Computed values

* InAu₅Sb [No. 123], on the lattice of Pd5InSb: GGA-PBEsol density of states within about 0.2 eV of the Fermi level 0.287 states/eV per atom
* Ti5Ru [Cmmm], +1% uniaxial strain along [100]: r2SCAN meta-GGA density of states within about 0.2 eV of the Fermi level 1.118 states/eV per atom, energy relative to the unstrained cell 0.912 meV/atom, uniaxial stress, positive in tension 1.802 GPa
* Ca2AlSi [Amm2], on the lattice of Ca2GaSi: HISS density of states within about 0.2 eV of the Fermi level 0.213 states/eV per atom, mean Fermi velocity 5.951 10⁵ m/s
* VMoSi2 [Pmm2], on the lattice of TiMoSi2: r2SCAN meta-GGA density of states within about 0.2 eV of the Fermi level 0.711 states/eV per atom, mean Fermi velocity 4.329 10⁵ m/s, Drude plasma energy (mean over directions) 5.459 eV, resistivity times mean free path, ρλ (mean over directions) 8.753 10⁻¹⁶ Ω m²
* Pt₂HfMgSr [No. 119]: r2SCAN+SOC density of states within about 0.2 eV of the Fermi level 0.560 states/eV per atom
* Ga3NPAs [P3m1], at 15 GPa: HLE17 density of states within about 0.2 eV of the Fermi level 0.073 states/eV per atom
* LaYRhNi [Amm2]: r2SCAN+rVV10 density of states within about 0.2 eV of the Fermi level 0.602 states/eV per atom, mean Fermi velocity 4.260 10⁵ m/s
* IrAg2CuAl4 [P3m1]: LDA (VWN) density of states within about 0.2 eV of the Fermi level 0.233 states/eV per atom
* RuO₂ (ruthenia) [No. 136], +1% biaxial strain in the (110) plane: HISS density of states within about 0.2 eV of the Fermi level 0.108 states/eV per atom
* IrCr₂ [No. 63]: optB88-vdW density of states within about 0.2 eV of the Fermi level 1.242 states/eV per atom
* GaTi₂C [No. 160]: r2SCAN meta-GGA density of states within about 0.2 eV of the Fermi level 0.292 states/eV per atom, mean Fermi velocity 4.761 10⁵ m/s, Drude plasma energy (mean over directions) 3.772 eV, Drude plasma energy (in the basal plane) 4.510 eV, Drude plasma energy (along c) 1.420 eV, resistivity times mean free path, ρλ (mean over directions) 18.55 10⁻¹⁶ Ω m²
* L12 Rh₃Ti, +3% uniaxial strain along [001], other dimensions held: WC density of states within about 0.2 eV of the Fermi level 0.984 states/eV per atom, mean Fermi velocity 3.866 10⁵ m/s
* In₂La₆NO [No. 225]: DFT-LDA (remark: doubtful) density of states within about 0.2 eV of the Fermi level 0.530 states/eV per atom
* NbTaV [Imma], +4.5% shear strain between [100] and [001]: r2SCAN meta-GGA density of states within about 0.2 eV of the Fermi level 1.229 states/eV per atom, energy relative to the unstrained cell 4.795 meV/atom, shear stress 2.046 GPa
* Au₃SbSe₄ [No. 215]: GGA-PBEsol density of states within about 0.2 eV of the Fermi level 0.620 states/eV per atom
* Zr₃SSeTe₄ [No. 156], -1% biaxial strain in the (0001) plane: r2SCAN meta-GGA density of states within about 0.2 eV of the Fermi level 0.171 states/eV per atom
* CuSnS3 [R-3], -2.25% uniaxial strain along [0001]: rSCAN density of states within about 0.2 eV of the Fermi level 0.715 states/eV per atom
* ZnAgCu₂ [No. 123]: HSE03 density of states within about 0.2 eV of the Fermi level 0.255 states/eV per atom
* LaPtAuIn [R3m]: r2SCAN+SOC density of states within about 0.2 eV of the Fermi level 0.521 states/eV per atom, mean Fermi velocity 5.936 10⁵ m/s
* GeSi₆C [No. 160], +2.4% uniaxial strain along [1-100], other dimensions held: AM05 density of states within about 0.2 eV of the Fermi level 0.048 states/eV per atom
* In3P2As [P-3m1], +0.5% uniaxial strain along [0001]: GGA-PBEsol density of states within about 0.2 eV of the Fermi level 0.472 states/eV per atom, Drude plasma energy (mean over directions) 6.238 eV, Drude plasma energy (in the basal plane) 6.246 eV, Drude plasma energy (along c) 6.221 eV, resistivity times mean free path, ρλ (mean over directions) 10.75 10⁻¹⁶ Ω m², resistivity times mean free path, ρλ (in the basal plane) 10.89 10⁻¹⁶ Ω m²
* Co₂MoB₂ [No. 139]: GAM density of states within about 0.2 eV of the Fermi level 0.731 states/eV per atom
* HfZr₂C₃ [No. 71]: GGA-PBEsol density of states within about 0.2 eV of the Fermi level 0.150 states/eV per atom, Drude plasma energy (mean over directions) 3.269 eV, resistivity times mean free path, ρλ (mean over directions) 30.19 10⁻¹⁶ Ω m²
* PtCu2 [Fm-3m], on the lattice of PtAl2: SCAN density of states within about 0.2 eV of the Fermi level 0.447 states/eV per atom, mean Fermi velocity 3.086 10⁵ m/s